Calculated properties

According to PBE+D3(BJ), TaReS4 (tantalum rhenium sulfide) in Pm, #6 has a bulk modulus K of 63 GPa.